alpha-Al2O3, iridium incorporated on the aluminum sublattice, net magnetization 2 μB (q = +2), 1 μB (q = +1) by HISS (remark: such values missed their lab check) -> vertical emission energy if radiative (electron capture at charge +2) 6.88 eV, vertical photoionization energy (electron release from charge +1) 9.04 eV, vertical emission energy if radiative (hole capture at charge +1) 0.41 eV, vertical photoionization energy (hole release from charge +2) 2.57 eV
hydroxylated monoclinic HfO2(-111), with 2.3 terminal OH and 2.3 bridging OH per nm², reaction Ru(chd)(CO)3 → Ru(chd)(CO)2* + CO (neutral ligand's displacement; chd = 1,3-cyclohexadiene), 1.31 nm² cell by r2SCAN+rVV10 -> length of the new Ru-O bond in the product 2.28 Å
gaseous Mo(C2H4)(CO)5⁺, doublet, cation of: pentacarbonyl(ethylene)molybdenum by ωB97X-D3(BJ) -> lowest Hirshfeld spin population on one carbonyl ligand 0.00, highest Hirshfeld spin population on one carbonyl ligand 0.11
amorphous InGaZnO4, O atom (bonded to 1 In, 2 Ga and 1 Zn; 3.76 Å from the defect) at an O vacancy (charge 0; the missing O was bonded to 1 In, 1 Ga and 1 Zn; nearest metals In at 1.8 Å, Zn at 1.9 Å, Ga at 2.3 Å, In at 2.9 Å and In at 3.5 Å) by HSE06 on r2SCAN geometries (remark: such values missed their lab check; a learned potential made the glass) -> quadrupole coupling C_Q of ¹⁷O -3.40 MHz
D019 MoRh3 by RPBE (remark: not checked against measurements) -> electron-phonon coupling constant λ 0.441, transport electron-phonon coupling constant λ_tr (along a) 0.419, transport electron-phonon coupling constant λ_tr (along c) 0.436, logarithmic average phonon energy ω_log 20.1 meV
clean Mo(110) surface, reaction InMe3 → InMe2* + Me* (InMe3 = trimethylindium) at a full inhibitor layer of butanethiol (bound by BuSH → C4H9S* + ½ H2; 5.9 per nm²), less one molecule per cell,, slab cell with a surface area of 1.54 nm² by r2SCAN+rVV10 (remark: not checked against measurements; other bonds change too; the inhibitors move aside, over an unknown barrier) -> reaction energy (from the separated reactants to the adsorbed products) -1.44 eV
fourth transition state in the aqueous cleavage of the Si-O bond of SiF3-OSi(OH)3 (a cluster model of SiO2) by water (helped by NH4⁺), 3 further explicit waters, etchant at 1 mol/L, associative path; at this point: Si-O breaks by ωB97M-V/SMD//B3LYP-D4 -> Si-O Wiberg bond order (bond to the leaving group) 0.24, intrinsic atomic orbital charge on the central Si 2.06 e, intrinsic atomic orbital charge on the leaving O -0.87 e
oxygen vacancy (V_O) in amorphous indium gallium zinc oxide with In:Ga:Zn = 5:1:6 by r2SCAN (remark: a learned potential made the glass; not checked against measurements) -> standard deviation over samples of the long-range migration barrier from the deepest site (charge +2) 0.21 eV
gallium antimonide GaSb in F-43m, Sc replacing Ga at the coherent twin interface with (111) twin plane, rotational twin, charge state 0 by r2SCAN -> Bader charge of Sc (on the site nearest the fault plane) 1.58 e, distance from Sc to its nearest atom (on the site nearest the fault plane) 2.806 Å, Bader charge of Sc (far from the fault) 1.58 e, distance from Sc to its nearest atom (far from the fault) 2.805 Å, relaxation volume (far from the fault) 15.4 Å³
Cl-covered Si(100)-p(2×1) with all dimers doubly occupied (one Cl per dimer Si), Xe atom (no bond to the surface) of reacted XeF2 (split into Xe (with no bond to the surface) and 2 × F (on Si)), adsorbate coverage of 0.85 per nm² by PBEsol ΔSCF on r2SCAN+rVV10 geometries (remark: not checked against measurements; other products may be lower) -> core-level Xe 3d5/2 binding-energy shift (relative to Xe bonded to 2 F in gaseous XeF2) -4.03 eV
atomic P adsorbed on Ni/Si-terminated NiSi(010) (axes b < a < c) by optB88-vdW//rev-vdW-DF2 (remark: the same calculation in rev-vdW-DF2 missed its lab check) -> formation energy (against PH3(g) and H2(g)) -1.38 eV
NO(a) → N(a) + O(a) dissociation step on the Ir(211) facet by r2SCAN+rVV10//rev-vdW-DF2 (remark: not checked against measurements) -> reaction energy (each species adsorbed separately) -1.44 eV